CaZrBi2 (space group No. 166) / r²SCAN+rVV10 / states at the Fermi level per eV per atom of its element (Ca 3d) 0.12 / states at the Fermi level per eV per atom of its element (Zr 4d) 0.44 / states at the Fermi level per eV per atom of its element (Bi 6s) 0.001 / states at the Fermi level per eV per atom of its element (Bi 6p) 0.13
Mg4NiGa (space group No. 15) / r²SCAN / states at the Fermi level per eV per atom of its element (Ni 3d) 0.39 / states at the Fermi level per eV per atom of its element (Ga 4s) 0.054 / states at the Fermi level per eV per atom of its element (Ga 4p) 0.62
Mn2TiTe4 (space group No. 12) / r²SCAN / states at the Fermi level per eV per atom of its element (Mn 3d) 0.093 / states at the Fermi level per eV per atom of its element (Ti 3d) 0.94 / states at the Fermi level per eV per atom of its element (Te 5s) 0.006 / states at the Fermi level per eV per atom of its element (Te 5p) 0.29
Pt2Si3 (space group No. 62) / r²SCAN / states at the Fermi level per eV per atom of its element (Pt 5d) 0.11 / states at the Fermi level per eV per atom of its element (Si 3p) 0.20
Y5MgAg6 (space group No. 71) / r²SCAN / states at the Fermi level per eV per atom of its element (Y 4d) 0.98 / states at the Fermi level per eV per atom of its element (Ag 4d) 0.058
Ta4W5Mo4 (space group No. 12) / r²SCAN / states at the Fermi level per eV per atom of its element (Ta 5d) 0.35 / states at the Fermi level per eV per atom of its element (W 5d) 0.31 / states at the Fermi level per eV per atom of its element (Mo 4d) 0.34
V2Pt9In (space group No. 123) / r²SCAN / states at the Fermi level per eV per atom of its element (V 3d) 0.66 / states at the Fermi level per eV per atom of its element (Pt 5d) 0.59 / states at the Fermi level per eV per atom of its element (In 5s) 0.017 / states at the Fermi level per eV per atom of its element (In 5p) 0.070
Ta3CP (space group No. 63) / r²SCAN / states at the Fermi level per eV per atom of its element (Ta 5d) 0.64 / states at the Fermi level per eV per atom of its element (C 2p) 0.14 / states at the Fermi level per eV per atom of its element (P 3p) 0.12
In4Ga3Sn2 (space group No. 15) / r²SCAN / states at the Fermi level per eV per atom of its element (In 5s) 0.11 / states at the Fermi level per eV per atom of its element (In 5p) 0.27 / states at the Fermi level per eV per atom of its element (Ga 4s) 0.11 / states at the Fermi level per eV per atom of its element (Ga 4p) 0.24 / states at the Fermi level per eV per atom of its element (Sn 5s) 0.071 / states at the Fermi level per eV per atom of its element (Sn 5p) 0.34
K3Cr2VTe6 (space group No. 12) / r²SCAN+rVV10 / states at the Fermi level per eV per atom of its element (Cr 3d) 0.069 / states at the Fermi level per eV per atom of its element (V 3d) 1.46 / states at the Fermi level per eV per atom of its element (Te 5s) 0.003 / states at the Fermi level per eV per atom of its element (Te 5p) 0.15
CaYIr2Ge4 (space group No. 71) / r²SCAN / states at the Fermi level per eV per atom of its element (Ca 3d) 0.18 / states at the Fermi level per eV per atom of its element (Y 4d) 0.41 / states at the Fermi level per eV per atom of its element (Ir 5d) 0.34 / states at the Fermi level per eV per atom of its element (Ge 4s) 0.025 / states at the Fermi level per eV per atom of its element (Ge 4p) 0.23
RhTi5S10 (space group P-1) / r²SCAN / states at the Fermi level per eV per atom of its element (Rh 4d) 0.70 / states at the Fermi level per eV per atom of its element (Ti 3d) 0.62 / states at the Fermi level per eV per atom of its element (S 3p) 0.10
V5S4 (space group I4/m) / r²SCAN / states at the Fermi level per eV per atom of its element (V 3d) 0.43 / states at the Fermi level per eV per atom of its element (S 3p) 0.069
Sn4(PO4)3 (space group No. 161) / r²SCAN / states at the Fermi level per eV per atom of its element (Sn 5s) 0.75 / states at the Fermi level per eV per atom of its element (Sn 5p) 0.33 / states at the Fermi level per eV per atom of its element (P 3p) 0.020 / states at the Fermi level per eV per atom of its element (O 2p) 0.20
Nb5Pd4Au (space group No. 123) / r²SCAN / states at the Fermi level per eV per atom of its element (Nb 4d) 0.99 / states at the Fermi level per eV per atom of its element (Pd 4d) 0.32 / states at the Fermi level per eV per atom of its element (Au 5d) 0.14
Hf4CuGe (space group No. 97) / r²SCAN / states at the Fermi level per eV per atom of its element (Hf 5d) 1.29 / states at the Fermi level per eV per atom of its element (Cu 3d) 0.20 / states at the Fermi level per eV per atom of its element (Ge 4s) 0.010 / states at the Fermi level per eV per atom of its element (Ge 4p) 0.23